{"compound": "tetragonal AuAgIn intermetallic", "space_group": "I4mm", "method": "PBEsol", "a [Å]": 3.170, "unit-cell parameter c [Å]": 11.05, "calculated density [g/cm^3]": 12.56, "average nearest-neighbor distance [Å]": 2.877, "shortest interatomic distance [Å]": 2.869}
{"compound": "ilmenite-type calcium metastannate", "system": "substitutional gadolinium impurity at the calcium site (GdCa), Gd doping level: 25%", "method": "PBEsol", "a [Å]": 5.589, "unit-cell parameter c [Å]": 15.11, "average distance from the dopant site to its 6 nearest neighbors [Å]": 2.330, "relative variation of the volume per atom [%]": 2.301}
{"compound": "rhombohedral silver copper fluoride Ag3CuF8", "space_group": "R-3m", "system": "substitutional cadmium impurity at the copper site (CdCu), 1 of 4 replaced", "method": "r²SCAN", "a [Å]": 7.498, "unit-cell parameter c [Å]": 9.527, "average distance from the dopant site to its 6 nearest neighbors [Å]": 2.197, "relative variation of the volume per atom [%]": 1.938}
{"compound": "cubic cadmium(II) telluride", "system": "substitutional iron impurity at the cadmium site (FeCd), 1 of 16 replaced", "method": "r²SCAN", "a [Å]": 6.527, "average distance from the dopant site to its 4 nearest neighbors [Å]": 2.657, "relative variation of the volume per atom [%]": -1.371}
{"compound": "Co3Cu2Al8", "space_group": "Cmmm", "system": "Fe substituting for Co (8-fold site), 1 in 6", "method": "r²SCAN", "a [Å]": 8.029, "cell parameter along the b axis [Å]": 11.36, "unit-cell parameter c [Å]": 4.034, "average distance from the dopant site to its 8 nearest neighbors [Å]": 2.426, "relative variation of the volume per atom [%]": 0.307}
{"compound": "monoclinic CaOF", "space_group": "C2/m", "system": "substitutional nitrogen impurity at the oxygen site (NO), N doping level: 12.5%", "method": "HSE06", "a [Å]": 6.460, "cell parameter along the b axis [Å]": 3.916, "unit-cell parameter c [Å]": 6.364, "average distance from the dopant atom to the nearest neighboring atom [Å]": 1.361, "relative variation of the volume per atom [%]": 0.711}
{"compound": "tetragonal RuAl5 intermetallic", "space_group": "I4/mcm", "system": "substitutional platinum impurity at the ruthenium site (PtRu), 1 of 8 replaced", "method": "r²SCAN", "a [Å]": 6.404, "unit-cell parameter c [Å]": 9.699, "average distance from the dopant site to its 10 nearest neighbors [Å]": 2.629, "relative variation of the volume per atom [%]": 0.271}
{"compound": "rhombohedral Zr2ZnGa3 intermetallic", "space_group": "R-3m", "system": "substitutional titanium impurity at the zirconium site (TiZr), 1 of 8 replaced", "method": "r²SCAN", "a [Å]": 5.239, "unit-cell parameter c [Å]": 12.58, "average distance from the dopant site to its 16 nearest neighbors [Å]": 3.069, "relative variation of the volume per atom [%]": -1.204}
{"compound": "orthorhombic Cu3SbTe4", "space_group": "Pmn21", "system": "substitutional tin impurity at the antimony site (SnSb), 1 of 4 replaced", "method": "r²SCAN", "a [Å]": 8.535, "cell parameter along the b axis [Å]": 7.358, "unit-cell parameter c [Å]": 7.070, "average distance from the dopant site to its 4 nearest neighbors [Å]": 2.800, "relative variation of the volume per atom [%]": -0.367}
{"compound": "CdHg3STe3", "space_group": "R3m", "system": "Ga substituting for Cd, 1 in 4", "method": "r²SCAN", "a [Å]": 9.066, "unit-cell parameter c [Å]": 11.05, "average distance from the dopant site to its 4 nearest neighbors [Å]": 2.586, "relative variation of the volume per atom [%]": -0.287}
{"compound": "tetragonal NiAgAl2 intermetallic", "space_group": "P4/mmm", "system": "substitutional cobalt impurity at the nickel site (CoNi), 1 of 8 replaced", "method": "r²SCAN", "a [Å]": 2.875, "unit-cell parameter c [Å]": 6.728, "average distance from the dopant site to its 8 nearest neighbors [Å]": 2.462, "relative variation of the volume per atom [%]": -0.113}
{"compound": "BaIrNiZn", "space_group": "R3m", "method": "r²SCAN", "a [Å]": 4.280, "unit-cell parameter c [Å]": 16.52, "calculated density [g/cm^3]": 8.625, "average nearest-neighbor distance [Å]": 2.628, "shortest interatomic distance [Å]": 2.481}